DFT results

Task: estimate the r2SCAN result for tetragonal HfNb2Si2 (space group P4/mbm, #127).
Answer: absorption of a small sphere in water (400 to 700 nm) 12 μm²/μm³ and absorption of a small sphere in water (700 to 1350 nm) 4.3 μm²/μm³

Q: What does r2SCAN give for Nb14WIr (space group Cmmm)?
A: The absorption of a small sphere in water (400 to 700 nm) is 12 μm²/μm³ and the absorption of a small sphere in water (700 to 1350 nm) is 3.7 μm²/μm³.

Task: estimate the r2SCAN result for tetragonal CaNi4Si6 (space group I-42m, #121).
Answer: absorption of a small sphere in water (400 to 700 nm) 11 μm²/μm³ and absorption of a small sphere in water (700 to 1350 nm) 6.5 μm²/μm³

Q: What does r2SCAN give for TiSnBi (space group Fddd)?
A: The absorption of a small sphere in water (400 to 700 nm) is 11 μm²/μm³ and the absorption of a small sphere in water (700 to 1350 nm) is 4.0 μm²/μm³.

Task: estimate the r2SCAN+rVV10 result for rhombohedral Sr2PdSi (space group R3m, #160).
Answer: absorption of a small sphere in water (400 to 700 nm) 48 μm²/μm³ and absorption of a small sphere in water (700 to 1350 nm) 6.5 μm²/μm³

Q: What does r2SCAN give for monoclinic Ni4Ge3Si (space group P2_1/m, #11)?
A: The absorption of a small sphere in water (400 to 700 nm) is 14 μm²/μm³ and the absorption of a small sphere in water (700 to 1350 nm) is 5.9 μm²/μm³.

Task: estimate the r2SCAN result for orthorhombic ZrVCr (space group Imma, #74).
Answer: absorption of a small sphere in water (400 to 700 nm) 12 μm²/μm³ and absorption of a small sphere in water (700 to 1350 nm) 3.3 μm²/μm³

Q: What does r2SCAN give for orthorhombic Nb2Ru5Si (space group Pbam, #55)?
A: The absorption of a small sphere in water (400 to 700 nm) is 6.0 μm²/μm³ and the absorption of a small sphere in water (700 to 1350 nm) is 3.4 μm²/μm³.